{"formula": "antiperovskite La3InO", "sg": "Pm-3m", "xc": "optB86b-vdW", "magnetic moment per atom [μB/atom]": 0.0}
{"formula": "Pd on Pd(100) at +2% strain, at 400 K and 0.5 ML/s", "xc": "PBE barriers and bonds in kinetic Monte Carlo", "log₁₀ of the island density N in cm⁻²": 13.04, "bare seed fraction at 1 ML [%]": 12.2}
{"formula": "TbNi3CuSn", "sg": "R3m", "xc": "r2SCAN", "cell volume per atom [Å^3/atom]": 15}
{"formula": "GaN: GaN with 3 F added and 1 Ga removed, in charge state +1, structure 51cde3", "xc": "Our DFT code (PBEsol)", "energy relative to the starting structure [eV]": -0.20}
{"formula": "monoclinic Br3 Cs1 Si1", "sg": "P2_1/m", "xc": "r2SCAN+rVV10", "magnetic moment per atom [μB/atom]": 0.0}
{"formula": "rhombohedral CsGeCl3", "sg": "R3m", "case": "gap: HSE06, wavelength: 589, thickness: 500", "xc": "r2SCAN+rVV10 with independent particles and HSE06's gap, at long wavelengths", "index of refraction n(λ → ∞) at the independent-particle level": 2.01, "zero-frequency birefringence at the independent-particle level": 0.039}
{"formula": "Au on Pd(100) at −2% strain, at 470 K and 100 ML/s", "xc": "PBE", "step-edge descent barrier [eV]": 0.483}
{"formula": "orthorhombic Ag1 Al1 S1 Se1", "sg": "I2_12_12_1", "xc": "HSE06", "calculated E_g (direct) [eV]": 2.78}
{"formula": "gallium-doped germanium with a dopant concentration of 10^20.35 cm⁻³, grown at 400 °C under a hydrogen partial pressure of 10^−1 bar and subsequently annealed at 300 °C", "xc": "Our DFT code (r2SCAN)", "log₁₀ of the hole density in cm⁻³": 20.35}
{"formula": "(111)-oriented orthorhombic B3 C1 Nb3 surface", "sg": "Cmcm", "xc": "r2SCAN", "WF [eV]": 4.1}
{"formula": "10 um 3C-C with 2E15/cm3 doping", "xc": "Quantum ESPRESSO (PBE)", "remark": "an upper limit", "log10 of the tunneling current density at breakdown [A/cm²]": -20}
{"formula": "SnO, doped with 10^19.3 cm⁻³ Na, grown at 650 °C with anion share 1", "xc": "Our DFT code (r2SCAN)", "log₁₀ of the hole density in cm⁻³": 19.47, "log10 of the compensating charge density in e/cm³": 13.27, "log₁₀ of the solute saturation concentration in cm⁻³": 20.04, "supersaturation Δμ [eV]": -0.226}
{"formula": "tetragonal intermetallic ZnAl", "sg": "P4/nmm", "xc": "r2SCAN", "ρ [g cm⁻³]": 5.06, "energy relative to the most stable decomposition products [meV per atom]": 23, "E_coh per atom [eV atom⁻¹]": 2.51, "N(E_F) [per eV per atom]": 0.28}
{"formula": "20-micrometre-thick layer of 4H B4AsP3 containing 7 × 10¹⁵ dopant atoms per cubic centimetre", "xc": "PBEsol", "formation energy with respect to the binary compounds [meV per atom]": 16.4}
{"formula": "GaSb incorporating 45% GaAs and 10^17.8 zinc atoms per cm³, grown at 450 °C with anion share 0.7 under a hydrogen pressure of 10^−1 bar and subsequently heat-treated at 450 °C", "xc": "VASP (PBEsol with hybrid band edges)", "log₁₀ of the hole density in cm⁻³": 17.75, "log10 of the compensating charge density in e/cm³": 12.64, "supersaturation Δμ [eV]": -0.626}
{"formula": "rhombohedral WCrB6 (tungsten chromium boride)", "sg": "R3m", "case": "(01-12) surface plane", "xc": "r2SCAN", "E_surf [J/m²]": 2.8}
{"formula": "Zn2GaSe3Br", "sg": "P1", "xc": "r2SCAN+rVV10", "ρ [g cm⁻³]": 5.03, "energy relative to the most stable decomposition products [meV per atom]": 19, "E_coh per atom [eV atom⁻¹]": 3.10}
{"formula": "(211)-oriented cubic intermetallic Ba2Pd surface", "sg": "Fm-3m", "xc": "r2SCAN+rVV10", "WF [eV]": 2.4}
{"formula": "monoclinic Pb5Sn4Te10 (lead tin telluride)", "sg": "C2/m", "xc": "PBEsol", "magnetic moment per atom [μB/atom]": 0.0}
{"formula": "Sc2Ru", "sg": "I4/mmm", "xc": "PBE", "cell volume per atom [Å^3/atom]": 20}
{"formula": "Pt on Ru(0001)", "xc": "Our DFT code (PBE)", "d-band centre position E_d [eV]": -2.70, "min. ΔE_ex with the 2nd layer [eV]": 0.61, "height of OH above the scaling line [eV]": 0.04, "oxygen reduction reaction (ORR) overpotential [V]": 0.691, "hydrogen evolution reaction (HER) overpotential [V]": 0.13}
{"formula": "monoclinic ordered Ir2In1.5Ga0.5B", "sg": "C2", "xc": "r2SCAN", "magnetic moment per atom [μB/atom]": 0.0}
{"formula": "triclinic NaBaNiF7 (sodium barium nickel fluoride)", "sg": "P-1", "case": "without spin polarization", "xc": "r2SCAN+U", "calculated electronic band gap [eV]": 1.8}
{"formula": "YGeCl5", "sg": "C2/m", "xc": "HSE06", "calculated electronic band gap [eV]": 5.1}